Calculated properties

## HfO2 [Pca21], W on Hf's site, charge +1, spin 1/2, about C1 symmetry, nucleus: Hf with 7 O at 2.03 to 2.30 Å, 3.93 Å from the atom with the most spin
HSE06 results
remark: hardly checked against measurements for such a metal; the electron may be partly the host's own; the isotropic part lacks core polarization
¹⁷⁷Hf isotropic hyperfine parameter a_iso: 5.62 MHz
axial part (A∥ − A_iso)/2 of the ¹⁷⁷Hf hyperfine tensor: 0.56 MHz